DFT results

When Pb4HgSe5 (I4/mmm) is calculated with r2SCAN+rVV10, the formation energy is -0.54 eV per atom.
When HoHS (P-6m2) is calculated with r2SCAN meta-GGA, the formation energy is -1.80 eV per atom.
When Na2HgPb (Cmcm) is calculated with r2SCAN meta-GGA, the formation energy is -0.24 eV per atom.
We ran r2SCAN+rVV10 on NaCrGeSe3 (P21/m) and found that its formation energy is -0.80 eV per atom.
We ran r2SCAN+U on Cs2PbV3F12 (C2/m) and found that its formation energy is -3.09 eV per atom.
We ran r2SCAN meta-GGA on Pd4Sb (palladium antimonide) (I4/m) and found that its formation energy is -0.34 eV per atom.
We ran r2SCAN+rVV10 on KLiSn2Cl6 (potassium lithium tin chloride) (P1) and found that its formation energy is -1.59 eV per atom.
When RbNaPdF6 (rubidium sodium palladium fluoride) (P312) is calculated with r2SCAN meta-GGA, the formation energy is -2.27 eV per atom.